Computed values

* clean Cu(111), ordered monolayer of the thiol C8H18S (R-SH → RS* + ½ H2, R = octyl), 4.55 molecules per nm², 1 per cell: r2SCAN+rVV10 on rev-vdW-DF2 geometries (remark: not checked against measurements) work function of the bare surface 4.94 eV